First-principles data

Compound; Case; Method; Remark; ⁶⁷Zn NMR quadrupolar coupling parameter C_Q [MHz]
amorphous InGaZnO4 of low density (5.24 g/cm³); "Zn atom (bonded to 4 O; 3.31 Å from the defect) at an O vacancy holding one H (charge +1; as H on metal; the missing O was bonded to 1 Ga and 2 Zn; nearest metals Ga at 1.9 Å, Zn at 2.1 Å, Zn at 2.2 Å, Zn at 3.0 Å and Ga at 3.0 Å)"; LAK on r²SCAN geometries; "such values missed their lab check; a learned potential made the glass; includes a lasting rearrangement of the glass"; 20.5